Simulation summary

r²SCAN run on interstitial O atom at the Σ5 (210)[001] symmetric tilt boundary of L1₂ Al3Sc, one solute atom per 1.12 nm² (remark: not checked against measurements) finished: ΔE_seg for the preferred segregation site, vs an interstitial site in bulk Al3Sc (<0 = bound) = -0.72 eV